Computed values

When an As atom occupying an O lattice site (4-fold site) in cubic In2Si2O7 [Fd-3m, no. 227] (1 out of 28) is calculated with TASK, the net spin magnetic moment per cell is 1 Bohr magnetons and the largest on-site spin moment is 0.222 Bohr magnetons.

We ran r2SCAN+rVV10 on a Se atom occupying a Br lattice site in demicheleite-(Br) (BiSBr) (1 out of 8) and found that its net spin magnetic moment per cell is 1 Bohr magnetons and its largest on-site spin moment is 0.485 Bohr magnetons.

When Rh substituting for Ge (site 2 of 2) in GeSe2 [Fdd2] (1 in 12) is calculated with r2SCAN, the net spin magnetic moment per cell is 1 Bohr magnetons and the largest on-site spin moment is 0.404 Bohr magnetons.

We ran r2SCAN+rVV10 on a Mg atom occupying a Pb lattice site in rutile PbO2 (1 out of 8) and found that its net spin magnetic moment per cell is 2 Bohr magnetons and its largest on-site spin moment is 0.284 Bohr magnetons.

When a Mn atom occupying a Ca lattice site in orthorhombic Ca2SnO4 [Pbam, no. 55] (1 out of 8) is calculated with r2SCAN, the net spin magnetic moment per cell is 5 Bohr magnetons and the largest on-site spin moment is 4.441 Bohr magnetons.

We ran r2SCAN+rVV10 on a Fe atom occupying a Sn lattice site in stannite Cu2HgSnSe4 [I-42m, no. 121] (1 out of 4) and found that its net spin magnetic moment per cell is 4 Bohr magnetons and its largest on-site spin moment is 3.563 Bohr magnetons.

We ran PBEsol on a Ti atom occupying a vanadium lattice site in zircon-type ScVO4 (1 out of 8) and found that its net spin magnetic moment per cell is 0.930 Bohr magnetons and its largest on-site spin moment is 0.109 Bohr magnetons.

We ran r2SCAN on Se substituting for I in Cs5Br3I2 [C2/m] (1 in 6) and found that its net spin magnetic moment per cell is 1 Bohr magnetons and its largest on-site spin moment is 0.894 Bohr magnetons.

We ran vdW-DF-C09 on a Bi atom occupying a Te lattice site (next to 3 Ba, 2 Ca and 1 Sr) in monoclinic Ba2SrCaTe4 [P2/m, no. 10] (1 out of 16) and found that its net spin magnetic moment per cell is 0.998 Bohr magnetons and its largest on-site spin moment is 0.584 Bohr magnetons.

We ran r2SCAN+D3(BJ)-ATM on the neutral P vacancy (next to 3 Al and 1 In) in trigonal In2AlPAs2 [P3m1, no. 156] (48-atom supercell) (remark: doubtful: the moment doesn't fit the electron count, so bands are partly filled on this k-mesh) and found that its net spin magnetic moment per cell is 0.778 Bohr magnetons and its largest on-site spin moment is 0.071 Bohr magnetons.

When the neutral O vacancy in trigonal SrNiTeO6 [P312, no. 149] (27-atom supercell) is calculated with mTASK, the net spin magnetic moment per cell is 4 Bohr magnetons and the largest on-site spin moment is 2.099 Bohr magnetons.

When a vanadium atom occupying a Si lattice site in cubic CaSiO3 perovskite [Pm-3m, no. 221] (1 out of 8) is calculated with r2SCAN+rVV10, the net spin magnetic moment per cell is 1 Bohr magnetons and the largest on-site spin moment is 0.997 Bohr magnetons.

When the neutral As vacancy (site 4 of 5) in monoclinic InGaAl3As5 [Cm, no. 8] (30-atom supercell) is calculated with r2SCAN+rVV10 (remark: doubtful: the moment doesn't fit the electron count, so bands are partly filled on this k-mesh), the net spin magnetic moment per cell is 0.778 Bohr magnetons and the largest on-site spin moment is 0.091 Bohr magnetons.

We ran r2SCAN on a Ta atom occupying a Sr lattice site in trigonal SrCaGe [P31m, no. 157] (1 out of 9) and found that its net spin magnetic moment per cell is 1 Bohr magnetons and its largest on-site spin moment is 0.129 Bohr magnetons.

When an As atom occupying a Te lattice site (next to 4 Hg) in monoclinic Hg4Zn2Se3Te3 [Pm, no. 6] (1 out of 6) is calculated with r2SCAN+rVV10 (remark: doubtful: the moment doesn't fit the electron count, so bands are partly filled on this k-mesh), the net spin magnetic moment per cell is 0.625 Bohr magnetons and the largest on-site spin moment is 0.126 Bohr magnetons.

We ran r2SCAN+rVV10 on a La atom occupying a Sr lattice site in triclinic SrCuW2O8 [P-1, no. 2] (1 out of 4) and found that its net spin magnetic moment per cell is 3 Bohr magnetons and its largest on-site spin moment is 0.604 Bohr magnetons.

We ran r2SCAN on the neutral Ga vacancy (site 4 of 4) in monoclinic In3Ga4AlSb8 [Cm, no. 8] (48-atom supercell) and found that its net spin magnetic moment per cell is 0.998 Bohr magnetons and its largest on-site spin moment is 0.201 Bohr magnetons.

When a Fe atom occupying an Al lattice site in paraelectric BaAl2O4 (8.33% Fe substitution) is calculated with PBEsol, the net spin magnetic moment per cell is 5 Bohr magnetons and the largest on-site spin moment is 3.782 Bohr magnetons.

We ran PBEsol on V substituting for Hf (next to 6 S) in a sheet of Hf2SnS5Se (1 in 6) and found that its net spin magnetic moment per cell is 1 Bohr magnetons and its largest on-site spin moment is 0.806 Bohr magnetons.

When In substituting for V in TaVO5 [Pnma] (1 in 4) is calculated with PBEsol, the net spin magnetic moment per cell is 2 Bohr magnetons and the largest on-site spin moment is 0.382 Bohr magnetons.

When Sn substituting for Cr (site 1 of 2) in WMo2CrN4 [P3m1] (25% Sn) is calculated with PBEsol (remark: doubtful), the net spin magnetic moment per cell is 2.344 Bohr magnetons and the largest on-site spin moment is 1.910 Bohr magnetons.

When the neutral Os vacancy in rhombohedral Li4OsH6 [R-3c, no. 167] (44-atom supercell) is calculated with vdW-DF2, the net spin magnetic moment per cell is 2 Bohr magnetons and the largest on-site spin moment is 0.620 Bohr magnetons.

We ran r2SCAN+rVV10 on a Mn atom occupying a Si lattice site in 3C-SiC (1 out of 16) and found that its net spin magnetic moment per cell is 3 Bohr magnetons and its largest on-site spin moment is 2.780 Bohr magnetons.

We ran PBEsol on a vanadium atom occupying a Zr lattice site in tetragonal ZrMoO4 [I41/amd, no. 141] (1 out of 4) and found that its net spin magnetic moment per cell is 9 Bohr magnetons and its largest on-site spin moment is 1.528 Bohr magnetons.

We ran vdW-DF2 on a Fe atom occupying a Ru lattice site in tetragonal Ti6RuCo3Cu2 [P4mm, no. 99] (1 out of 4) (remark: doubtful) and found that its net spin magnetic moment per cell is 6.686 Bohr magnetons.

We ran HSE06 on an O atom occupying a Cl lattice site in tetragonal Rb2AgCuBr4Cl2 [I4/mmm, no. 139] (1 out of 8) (remark: doubtful) and found that its net spin magnetic moment per cell is 1.002 Bohr magnetons.

We ran SCAN on the neutral Ge vacancy (site 4 of 5) in hexagonal SnGe5 [P63mc, no. 186] (48-atom supercell) (remark: doubtful) and found that its net spin magnetic moment per cell is 0.000 Bohr magnetons.

When a Ru atom occupying a W lattice site in 2H-WTe2 (25% Ru substitution) is calculated with HSE06 (remark: doubtful), the net spin magnetic moment per cell is 0.496 Bohr magnetons and the largest on-site spin moment is 0.405 Bohr magnetons.

When the neutral I vacancy (next to 1 Ga, 3 In and 2 Na) in monoclinic NaIn2GaI4 [P2/m, no. 10] (32-atom supercell) is calculated with vdW-DF-C09, the net spin magnetic moment per cell is 1 Bohr magnetons and the largest on-site spin moment is 0.278 Bohr magnetons.

When a neutral Sr vacancy in Na2SrSnI6 [R3] (40-atom cell) is calculated with BEEF-vdW, the net spin magnetic moment per cell is 2 Bohr magnetons and the largest on-site spin moment is 0.122 Bohr magnetons.

We ran LDA on the neutral Pb vacancy in orthorhombic Rb2PbTe2 [Ibam, no. 72] (30-atom supercell) (remark: doubtful: the moment doesn't fit the electron count, so bands are partly filled on this k-mesh) and found that its net spin magnetic moment per cell is 1.864 Bohr magnetons and its largest on-site spin moment is 0.216 Bohr magnetons.

When Tl substituting for Cd (site 1 of 5) in Cd5STe4 [Cm] (1 in 15) is calculated with PBEsol (remark: doubtful), the net spin magnetic moment per cell is 0.098 Bohr magnetons and the largest on-site spin moment is 0.016 Bohr magnetons.